{"formula": "NaAgLi₂H₈N₄", "sg": "C2", "case": "+1.2% uniaxial strain parallel to [001]", "xc": "HSE06@PBE", "computed Eg [eV]": 3.49}
{"formula": "Sr2AlNbO6", "sg": "P4/mmm", "case": "-1.6% biaxial strain in the (001) plane", "xc": "DFT-LDA", "computed Eg [eV]": 0.48}
{"formula": "Sc₂SeTe₂", "case": "2D form, uniaxially strained in-plane by +2.4%, normal to a shortest lattice vector, remaining dimensions unchanged", "xc": "HSE06 hybrid DFT", "computed Eg [eV]": 1.38}
{"formula": "SnTe", "sg": "R-3m", "xc": "PBE+D3(BJ)", "computed Eg [eV]": 0.00, "observed": "SnTe (Fm-3m): band gap = 0.18 eV"}